Calculated properties

Calculations on Ir4Sr5As4Br2F4 (space group I4/mmm) with DFT-r2SCAN yield a magnetic moment per atom of 0.0 Bohr magnetons per atom.
With r²SCAN+rVV10, we obtain for V6Sr10O25 (space group P-6) a magnetic moment per atom of 0.0 Bohr magnetons per atom.
Calculations on Mn5O8 (space group C2/m) with DFT-r2SCAN yield a magnetic moment per atom of 0.0 Bohr magnetons per atom.
With DFT-PBEsol, we obtain for Bi8W44Zr8Cs (space group P4/mmm) a magnetic moment per atom of 0.0 Bohr magnetons per atom.